Computed values

1. GdRu₂B₂ (Fddd, No. 70): r²SCAN shortest Ru–B distance 2.06 Å, shortest Gd–B distance 2.80 Å
2. C₁₂H₂₀ (P-1, No. 2): r2SCAN+rVV10 shortest C–H distance 1.09 Å, NN C–C separation 1.35 Å